DFT results

InGaAs$_2$(001) (P-4m2) [zincblende (100)] on CaHCl(001) (P4/nmm); r2SCAN+rVV10; work of separation (WoS): 0.18 J m⁻²; minimum distance across the interface d$_{min}$: 3.32 Å; potential step due to the interface dipole: 0.17 eV
Er$_5$Ga$_3$ in contact with ZnO(0001); r2SCAN; interface energy E$_{int}$: -5.53 J m⁻²
RhAs in contact with AlGaN$_2$(10-10); r2SCAN; interface energy E$_{int}$: 1.95 J m⁻²
In0.9375Ga0.0625As0.75P0.25/In0.375Al0.625As0.9375P0.0625 on InP(110); HSE06 + SOC; band offset CBM(In$_{0.375}$Al$_{0.625}$As$_{0.9375}$P$_{0.0625}$) − CBM(In$_{0.9375}$Ga$_{0.0625}$As$_{0.75}$P$_{0.25}$): 0.641 eV; band offset VBM(In$_{0.9375}$Ga$_{0.0625}$As$_{0.75}$P$_{0.25}$) − VBM(In$_{0.375}$Al$_{0.625}$As$_{0.9375}$P$_{0.0625}$): 0.321 eV; computed energy gap of In$_{0.9375}$Ga$_{0.0625}$As$_{0.75}$P$_{0.25}$: 0.620 eV; computed energy gap of In$_{0.375}$Al$_{0.625}$As$_{0.9375}$P$_{0.0625}$: 1.581 eV
GaSe(0001) (P6$_3$/mmc) on MoS$_2$(0001) (R3m); r2SCAN+rVV10; work of separation (WoS): 0.26 J m⁻²; minimum distance across the interface d$_{min}$: 3.54 Å; potential step due to the interface dipole: -0.07 eV
HfPdSn(100) (F-43m)/La$_2$SiO$_5$(010) (P2$_1$/c) junction; r2SCAN+rVV10 with HSE06 band edges; band offset VBM(HfPdSn) − VBM(La$_2$SiO$_5$): 3.68 eV; band offset CBM(HfPdSn) − CBM(La$_2$SiO$_5$): -1.98 eV
film of Lu$_3$W on amorphous HfO$_2$; r2SCAN (remark: a learned potential made the glass); work function Φ of the detached electrode: 3.121 eV; unrelaxed work of adhesion: 3.753 J m⁻²
Ru(0001)–ReO$_3$(110) interface; r2SCAN+rVV10; interface distance d$_{int}$: 1.24 Å
CaSe(100) (Fm-3m)/Ba$_5$Ta$_4$O$_{15}$(0001) (P-3m1) junction; r2SCAN+rVV10 with HSE06 band edges; band offset VBM(CaSe) − VBM(Ba$_5$Ta$_4$O$_{15}$): 2.50 eV; band offset CBM(CaSe) − CBM(Ba$_5$Ta$_4$O$_{15}$): 1.00 eV
TiH$_2$(101) (I4/mmm) on BaO(100) (Fm-3m); r2SCAN+rVV10; minimum distance across the interface d$_{min}$: 1.87 Å; potential step due to the interface dipole: 3.11 eV
amorphous Ta0.6Al0.4O1.8N0.2 on 4H-SiC; r2SCAN with hybrid band edges (remark: a learned potential made the glass); valence band discontinuity (barrier for holes): 1.931 eV
InBi on Si(110); r2SCAN with HSE06 band edges (remark: this method failed its lab check); Schottky barrier height for electrons: 0.70 eV; Schottky barrier height for holes: 0.41 eV
CuInTe$_2$(110) (I-42d)/InGaSb$_2$(112) (P-4m2) [zincblende (110)] junction, coincidence cell 2; r2SCAN+rVV10 with HSE06 band edges (remark: not checked against measurements); band offset VBM(CuInTe$_2$) − VBM(InGaSb$_2$): -0.41 eV; band offset CBM(CuInTe$_2$) − CBM(InGaSb$_2$): 0.31 eV
Bi(0001) on LiGaO2(010) (β-NaFeO2 structure); r2SCAN+rVV10; interface distance d$_{int}$: 2.36 Å
ZrO$_2$(110) (Pca2$_1$) on CoSi$_2$(110) (Fm-3m); r2SCAN+rVV10 (remark: this method missed its lab check); out-of-plane static permittivity of the film's bulk crystal: 24.4; optical dielectric constant of the film's bulk crystal along the film normal: 5.11
LaCuOSe(100) (P4/nmm) on BaAgP(11-20) (P6$_3$/mmc); r2SCAN+rVV10; work of separation (WoS): 0.93 J m⁻²; minimum distance across the interface d$_{min}$: 2.28 Å; potential step due to the interface dipole: -0.01 eV
In2Se3-tet on SiH; r2SCAN+rVV10; adhesion energy: 7.97 meV Å⁻²; vertical distance between the layers: 2.781 Å; interface dipole barrier: -0.003 eV
type-B CoSi$_2$(111)/Si(111) interface with boron substituted for silicon, 1.95×10¹⁴ per cm²; r2SCAN (remark: another sort of site lies lower; the Fermi level reaches a band edge; a lone dopant may differ; an idealized interface; this method failed its lab check); change in the conduction-band Schottky barrier with dopant segregation (doped − undoped): 0.26 eV
h-BN monolayer/Ga(010) interface; r2SCAN+rVV10 with HSE06 band edges; Schottky barrier height for electrons: 3.198 eV; Schottky barrier height for holes: 2.423 eV
Amm2 BaTiO3(010) on Pnma P2O5(100); r2SCAN+rVV10; work of separation (WoS): 1.18 J m⁻²; minimum distance across the interface d$_{min}$: 1.50 Å; potential step due to the interface dipole: -2.17 eV
YP(100) (Fm-3m) on Ag$_2$ZnSiS$_4$(010) (Pc); r2SCAN+rVV10 (remark: this method failed a lab check: work of separation); work of separation (WoS): 0.65 J m⁻²
Y$_3$Ge$_4$(001) (Cmcm) on WN(0001) (P-6m2); r2SCAN+rVV10; work of separation (WoS): 3.98 J m⁻²; minimum distance across the interface d$_{min}$: 2.50 Å; work function difference (Y$_3$Ge$_4$ minus WN): -1.22 eV
YScO$_3$(100) (Pnma) on WS$_2$ monolayer; r2SCAN+rVV10 (remark: this method missed its lab check); film ε$_∞$,zz (z along the surface normal): 4.43
TaB$_2$(0001) (P6/mmm)/Si$_3$Ge(112) (P-4m2) [diamond structure (110)] interface; r2SCAN+rVV10 with HSE06 band edges (remark: this method failed a lab check: a barrier's change between two metals on one substrate); Schottky barrier height for electrons: 0.30 eV; Schottky barrier height for holes: 0.52 eV